Computed values

Ti5MoAl2C4 (space group P3m1); r²SCAN; basal-plane ρe-ph at 300 K: 29.45 μΩ·cm; e-ph resistivity at 300 K (I ∥ c): 145.8 μΩ·cm; λ: 0.227; conduction-electron mean free path at 300 K: 9.348 nm